First-principles data

We ran HSE06 on wolframite-type InVO4 (P2/c) and found that its calculated minimum direct band gap is 3.030 eV.
When rhombohedral lutetium aluminum hydride (LuAlH6) (R-3m, rhombohedral) (under an applied pressure of 4 GPa) is calculated with optPBE-vdW, the calculated minimum direct band gap is 3.017 eV.
We ran rVV10 on rhombohedral C3I3N3 (R-3c, rhombohedral) (under an applied pressure of 3 GPa) and found that its calculated minimum direct band gap is 1.966 eV.
We ran r2SCAN50 on orthorhombic PbMgSn3Se2Te3 (Amm2, orthorhombic) (under biaxial strain of +1% in the (001) plane) and found that its calculated minimum direct band gap is 2.466 eV.
When orthorhombic C10H6P4O4 (Fmmm, orthorhombic) is calculated with HISS, the calculated minimum direct band gap is 0.712 eV and the directionally averaged hole effective mass (harmonic mean) is 0.240 m0.
When C12H8AgN5O3 (C2) (at 6 GPa) is calculated with rVV10, the calculated minimum direct band gap is 1.335 eV.
We ran evGW0@r2SCAN on hexagonal calcium palladium oxide (CaPdO3) (P63mc, hexagonal) and found that its calculated minimum direct band gap is 3.952 eV.
We ran mBEEF on rhombohedral Sn7S2Se2Te3 (R-3m, rhombohedral) (in the unit cell of Pb7S2Se2Te3) (remark: doubtful: the gap is so narrow that the bands may be crossed or inverted) and found that its calculated minimum direct band gap is 0.154 eV.
When monoclinic potassium tin oxide (K2Sn2O5) (C2/m, monoclinic) is calculated with vdW-DF3-opt1, the calculated minimum direct band gap is 1.369 eV.
When monoclinic PdSBr (C2/m, monoclinic) (under biaxial strain of +3% in the (001) plane) is calculated with TASK, the calculated minimum direct band gap is 1.103 eV.
When BiOBr (P4/nmm) is measured, the smallest direct gap is 3.0 eV (293 K, optical absorption). We ran MN15 on PbFCl-type BiOBr and found that its calculated minimum direct band gap is 4.871 eV and its median photon energy of the optical transitions is 8.187 eV.
When monoclinic Cd5HgS3TeSe2 (Cm, monoclinic) (under biaxial strain of -2.4% in the (001) plane, other dimensions fixed) is calculated with GW (G0W0@r2SCAN), the calculated minimum direct band gap is 1.179 eV.